First-principles data

formula, symmetry, system, theory, remark, IP [eV], measured
KBiS2, R-3m, "(11-20) surface, 4.2 Å film", PBEsol+D3(BJ), -, 4.33, -
quartz (SiO2), "P3_221, #154", "(0001) surface plane, slab thickness = 9.1 Å", HSE06@PBE, -, 9.76, SiO2 (amorphous): ionisation energy = 9.4 eV
rhombohedral Sb2SeTe2, "R3m, #160", "free-standing 2D crystal, 2-layer stack", r2SCAN meta-GGA, doubtful, 5.37, -
(11-20)-oriented rhombohedral Al4P2AsSb surface, "R3m, #160", slab thickness = 4.1 Å, HSE06 hybrid DFT, -, 6.11, -
(11-20)-oriented rhombohedral Ga5As4Sb surface, "R3m, #160", slab thickness = 4.1 Å, DFT (PBE), -, 5.13, -
1T-HfSe2, -, "free-standing 2D crystal, 5-layer stack", DFT-LDA, -, 5.66, -
(010)-oriented orthorhombic YIn2N3 surface, "Immm, #71", slab thickness = 9.7 Å, DFT (PBE), -, 4.06, -
AlInO3, P63/mmc, "(10-10) surface, 8.5 Å film", DFT (PBE), -, 5.83, -
(110)-oriented cubic SrH2 surface, "Fm-3m, #225", slab thickness = 10.4 Å, HSE06@PBE, -, 3.89, -
Si2CGe, P3m1, "(11-20) surface, 7.0 Å film", DFT (PBEsol), -, 4.73, -
scotlandite (PbSO3), -, "(010) surface plane, slab thickness = 10.8 Å", r2SCAN meta-GGA, -, 6.35, -
(010)-oriented monoclinic Sn2Sb2Se5 surface, "Cm, #8", slab thickness = 5.9 Å, r2SCAN meta-GGA, -, 4.98, -
(111)-oriented cubic Mg3P2 surface, "Pn-3m, #224", slab thickness = 13.8 Å, DFT (PBEsol), -, 4.39, -
SnGe4Si, Imm2, "(100) surface, 8.2 Å film, hydrogen-capped", DFT (PBEsol), -, 4.44, -
(100)-oriented tetragonal YSc2InN4 surface, "I4/mmm, #139", slab thickness = 4.6 Å, RPBE, -, 3.07, -
BN, -, "(110)-oriented slab, approximately 9 Å thick, with Al on the outermost B sites", MS2, -, 2.94, -
Al2O3, -, "(0001)-oriented slab, slab thickness of about 11 Å", DFT (PBE), -, 6.57, -
(0001)-oriented alpha-quartz GeO2 surface, -, slab thickness = 9.6 Å, HSE06@PBE, -, 9.64, -
(11-20)-oriented wurtzite GaSb surface, "P6_3mc, #186", slab thickness = 6.6 Å, DFT (PBE), -, 4.94, GaSb (F-43m): ionisation energy = 4.76 eV
monoclinic HfO2, P21/c, "(001) surface, 7.9 Å film", r2SCAN meta-GGA, -, 7.48, -
MoSeTe, Pmma, "sheet, 2 layers", HSE06@PBE, -, 4.98, -
(010)-oriented monoclinic Y2ScNbO7 surface, "Cm, #8", slab thickness = 4.8 Å, DFT (PBE), -, 4.98, -
W2MoTe3Se3, -, free-standing 2D crystal, HSE06 hybrid DFT, doubtful, 5.40, -
(11-20)-oriented trigonal BaZrS3 surface, "P3m1, #156", slab thickness = 8.9 Å, DFT (PBEsol), -, 4.39, -